First-principles data

Compound & Symmetry & System & Functional & Remark & Result \\
\hline
AlAs & F-43m & intrinsic stacking fault on (111), under 2% compressive biaxial strain in the plane, repeated every 46 Å & r2SCAN & not checked against measurements; a shift away from the gap comes only from the repetition & calculated bandgap narrowing -0.019 eV; valence-band offset relative to the perfect crystal (positive when the edge is higher) 0.021 eV; ΔE_c relative to the perfect crystal (positive = higher in energy) 0.040 eV \\
hexagonal SiC & P63mc, hexagonal & single Shockley fault with Zhdanov notation (4,2) on (0001), polytype 6H, Zhdanov indices towards the silicon face, 2% equibiaxial in-plane tension (strain), supercell with a fault every 45 Å & TASK on r2SCAN geometries & not checked against measurements; a shift away from the gap comes only from the repetition & calculated bandgap narrowing 0.224 eV; valence-band offset relative to the perfect crystal (positive when the edge is higher) -0.009 eV; ΔE_c relative to the perfect crystal (positive = higher in energy) -0.233 eV \\
BAs & F-43m & extrinsic stacking fault on (111), repeated every 53 Å & r2SCAN & not checked against measurements; a shift away from the gap comes only from the repetition & calculated bandgap narrowing 0.005 eV; valence-band offset relative to the perfect crystal (positive when the edge is higher) 0.037 eV; ΔE_c relative to the perfect crystal (positive = higher in energy) 0.032 eV \\
cubic GaP & F-43m, cubic & ISF lying in the (111) plane, image separation of 44 Å & HSE06 on r2SCAN geometries & - & calculated bandgap narrowing 0.026 eV; valence-band offset relative to the perfect crystal (positive when the edge is higher) 0.024 eV; ΔE_c relative to the perfect crystal (positive = higher in energy) -0.002 eV; calculated band gap of the unfaulted crystal 2.258 eV \\
InAs & P63mc & I2 stacking fault on (0001), repeated every 50 Å & r2SCAN & not checked against measurements; a shift away from the gap comes only from the repetition & calculated bandgap narrowing 0.009 eV; valence-band offset relative to the perfect crystal (positive when the edge is higher) -0.005 eV; ΔE_c relative to the perfect crystal (positive = higher in energy) -0.014 eV \\
hexagonal CdS & P63mc, hexagonal & IDB* inversion domain boundary on (11-20), image separation of 30 Å & HSE06 on r2SCAN geometries & not checked against measurements; a shift away from the gap comes only from the repetition & calculated bandgap narrowing -0.012 eV; valence-band offset relative to the perfect crystal (positive when the edge is higher) 0.009 eV; ΔE_c relative to the perfect crystal (positive = higher in energy) 0.021 eV \\